[r2SCAN molecular dynamics] Si(100)-(2×1):H (one H per dimer atom) after exchange of 6.8 H per nm² for F, one impact of a neutral 25 eV Ar atom, incident along the normal, aimed at a point 0.1 Å from the highest Si atom, on a line that passes 0.59 Å from F 1.5 Å above the top and 0.10 Å from Si at the top, slab at 0 K (remark: not checked against measurements; one trajectory, not a mean): exit energy of the reflected Ar = 0.75 eV, Ar energy retention on reflection = 3.0 %, angle of reflection θ_r of Ar relative to the normal = 6 deg, lab-frame scattering angle of reflected Ar w.r.t. its incident direction = 174 deg
[r²SCAN] ruthenium (space group P63/mmc), Cl–Cl complex, with each Cl sitting off-centre in its own Ru vacancy,, 96-site supercell, 4.21 Å apart, on lattice sites 4.27 Å apart, sharing no host neighbours, each Cl beside 3 Ru: smallest of the 2 distinct Cl off-site displacements = 0.57 angstrom, Cl displacement from the ideal lattice site (larger of 2 distinct values) = 0.63 angstrom